According to r²SCAN, with independent particles, Ga1 Mn2 Pd4 Sb1 in P4/mmm has a film extinction coefficient at 193 nm of 1.83, a refractive index n of the film at 193 nm of 1.75 and a layer thickness d (OD = 3, λ = 193 nm) of 59 nm. According to r²SCAN+rVV10 with the gap of HSE06, with independent particles, Ge1 Li2 Pb1 S4 in I-42m has a film extinction coefficient at 193 nm of 1.36 and a refractive index n of the film at 193 nm of 2.32. According to r²SCAN, with independent particles, Sr4 Te3 in R-3m has a film extinction coefficient at 193 nm of 1.69, a refractive index n of the film at 193 nm of 1.77 and a layer thickness d (OD = 3, λ = 193 nm) of 63 nm. At the r²SCAN, with independent particles level, mu-Nb6Co7 in R-3m shows a film extinction coefficient at 193 nm of 2.55 and a refractive index n of the film at 193 nm of 1.16.